| formula | symmetry | case | method | remark | result |
|---|---|---|---|---|---|
| Co(NO3)2·2H2O | P21/c | - | r2SCAN+U+rVV10 | - | phonon free energy Fph(50 K) 156 meV atom⁻¹; phonon free energy Fph(100 K) 155 meV atom⁻¹; phonon free energy Fph(200 K) 147 meV atom⁻¹; phonon free energy Fph(298 K) 134 meV atom⁻¹; phonon free energy Fph(600 K) 67 meV atom⁻¹; phonon free energy Fph(1000 K) -66 meV atom⁻¹ |
| triclinic C₄H₁₂CaO₁₀ | No. 2 | holes | HSE06 with spin–orbit coupling | The holes are so heavy that they may hop rather than move in bands, which the calculation assumes | Seebeck coefficient α for a doping density of 1e+18/cm³ at 900 K 756 uV/K; Seebeck coefficient α for a doping density of 1e+19/cm³ at 900 K 557 uV/K; Seebeck coefficient α for a doping density of 1e+20/cm³ at 900 K 358 uV/K; Seebeck coefficient α for a doping density of 1e+21/cm³ at 900 K 154 uV/K |
| monoclinic AsPO₅ | No. 15 | mobile electrons | r2SCAN with spin–orbit coupling | - | Seebeck coefficient α for a doping density of 1e+18/cm³ at 600 K -558 uV/K; Seebeck coefficient α for a doping density of 1e+19/cm³ at 600 K -361 uV/K; Seebeck coefficient α for a doping density of 1e+20/cm³ at 600 K -177 uV/K; Seebeck coefficient α for a doping density of 1e+21/cm³ at 600 K -61 uV/K |
| Cd2Sn2As3P | C2 | electrons | HSE06 with spin–orbit coupling | - | maximum S²σ/τ at 300 K 0.77 ×10¹⁰ W/(m K² s); maximum S²σ/τ at 600 K 2.1 ×10¹⁰ W/(m K² s); maximum S²σ/τ at 900 K 4.0 ×10¹⁰ W/(m K² s) |
| Sr2GaSiP | P21/m | - | r2SCAN+rVV10 | - | mean Sr on-site force constant 71 N/m; mean Ga on-site force constant 125 N/m; mean Si on-site force constant 87 N/m; mean P on-site force constant 130 N/m |
| orthorhombic BaSr₂O₃ | No. 71 | holes | r2SCAN with spin–orbit coupling | - | Seebeck coefficient α for a doping density of 1e+18/cm³ at 600 K 767 uV/K; Seebeck coefficient α for a doping density of 1e+19/cm³ at 600 K 568 uV/K; Seebeck coefficient α for a doping density of 1e+20/cm³ at 600 K 369 uV/K; Seebeck coefficient α for a doping density of 1e+21/cm³ at 600 K 164 uV/K |
| CaHfSi2O7 | C2 | - | DFT-r2SCAN | signs depend on the cell's orientation | piezoelectric strain constant d34 -12.9 pC/N; piezoelectric strain constant d36 3.3 pC/N |
| trigonal PbSb₂O₆ | No. 162 | - | DFT-r2SCAN | - | per-axis rms displacement of Pb atoms from equilibrium at 0 K 0.037 angstrom; per-axis rms displacement of Sb atoms from equilibrium at 0 K 0.031 angstrom; per-axis rms displacement of O atoms from equilibrium at 0 K 0.056 angstrom |
| orthorhombic SrScAsH₂ | No. 63 | absolute temperature 300 K | DFT-r2SCAN | - | κph ∥ a 14 W/m·K; κL along b 7.6 W/m·K; κL along c 11 W/m·K |
| Ba4In2Te2Se5 | P4/mbm | at 600 K | r2SCAN+rVV10 | - | κph 0.55 W/m·K; lattice thermal conductivity κ_pure of isotopically pure material 0.55 W/m·K; lattice contribution to the thermal conductivity with 100 nm grains 0.49 W/m·K; lattice component of thermal diffusivity 0.43 mm²/s; CV/V 1.27 MJ/(m³ K); Cv-weighted anharmonic phonon linewidth as % of frequency 4.8 |
| α-CdSO4 | Pmn21 | - | DFT-r2SCAN | - | per-axis rms displacement of Cd atoms from equilibrium at 0 K 0.043 angstrom; per-axis rms displacement of S atoms from equilibrium at 0 K 0.043 angstrom; per-axis rms displacement of O atoms from equilibrium at 0 K 0.064 angstrom |
| Ba3LaBiS6 | R-3c | at 600 K | r2SCAN+rVV10 | - | κL ∥ a (within one 100 nm grain) 0.63 W/m·K; lattice thermal conductivity along the b axis within a single 100 nm grain 0.63 W/m·K; κL along c in a single 100 nm grain 0.90 W/m·K |
| hexagonal Pr₃WO₆Cl₃ | No. 176 | absolute temperature 300 K | DFT-r2SCAN | - | median free path of the heat carriers 28 nm; median phonon group velocity (heat-carrying modes) 2.7 km/s; median τph (heat carriers) 11 ps |
| orthorhombic BaCu₂SiTe₄ | No. 23 | - | r2SCAN with spin–orbit coupling | The undoped crystal's own electrons and holes change the coefficient by 10 μV/K or more up to 10¹⁹ per cm³ at 300 K, up to 10¹⁹ at 600 K and up to 10²⁰ at 900 K, and the second set's often at heavier doping and lower temperature too. Those values, of which some even have their sign reversed, hang on the gap, and on giving electrons and holes the same relaxation time. r2SCAN usually makes a gap too narrow. HSE06 gives these bands a gap of 0.59 eV | intrinsic Seebeck coefficient at 300 K with DOS scattering -118 uV/K; intrinsic Seebeck coefficient at 600 K with DOS scattering -91 uV/K; intrinsic Seebeck coefficient at 900 K with DOS scattering -85 uV/K |
| wurtzite MgTe | - | mobile electrons | PBEsol on HSE06 bands with spin–orbit coupling | - | μ_drift (∥ a, 300 K) 400 cm2/V·s; c-axis drift mobility (300 K) 420 cm2/V·s |
| orthorhombic Hg₂CdS₃ | No. 36 | - | r2SCAN and r2SCAN+rVV10 | - | frequency of the highest polar LO mode 296 cm-1 |
| cubic Bi₄Ir₆O₁₉ | No. 197 | - | DFT-r2SCAN | - | mean atomic volume 13 Å^3/atom |
| orthorhombic LiAuS | No. 70 | - | DFT-r2SCAN | - | formation energy from the elements -0.8 eV atom⁻¹ |
| tetragonal TiPd₂ | No. 139 | - | DFT-r2SCAN | - | frequency-pressure slope of the highest phonon mode 2.2 cm-1/GPa; mode Grüneisen parameter of the highest-frequency phonon 1.80; minimum Grüneisen coefficient of vibrational modes with wavenumbers of at least 50 cm-1 1.8; volumetric elastic modulus 176 GPa |
| cubic TaRhSn | No. 216 | absolute temperature 300 K | DFT-r2SCAN | - | frequency at 50% cumulative lattice thermal conductivity 71 cm-1; frequency at 90% cumulative lattice thermal conductivity 151 cm-1 |
| tetragonal Tl₂HgSiSe₄ | No. 121 | holes | HSE06 with spin–orbit coupling | - | Seebeck coefficient α for a doping density of 1e+18/cm³ at 900 K 604 uV/K; Seebeck coefficient α for a doping density of 1e+19/cm³ at 900 K 423 uV/K; Seebeck coefficient α for a doping density of 1e+20/cm³ at 900 K 230 uV/K; Seebeck coefficient α for a doping density of 1e+21/cm³ at 900 K 87 uV/K |
| monoclinic Sr₂GaGeN | No. 11 | absolute temperature 300 K | DFT-r2SCAN | - | κL ∥ a (within one 100 nm grain) 2.3 W/m·K; lattice thermal conductivity along the b axis within a single 100 nm grain 4.1 W/m·K; κL along c in a single 100 nm grain 1.6 W/m·K |
| monoclinic Sb₄Te₃Se₃ | No. 8 | - | r2SCAN+rVV10 | - | dNN(Sb–Se) 2.76 angstrom; dNN(Sb–Te) 2.97 angstrom |
| trigonal InSb₃F₁₈ | No. 165 | - | r2SCAN and r2SCAN+rVV10 | - | high-frequency dielectric constant 2.20; ionic contribution to the dielectric constant 2.87; index of refraction 1.48; optical birefringence 0.000; reflectivity below the band gap 0.038; electronic polarisability 20.0 Å³ per formula unit |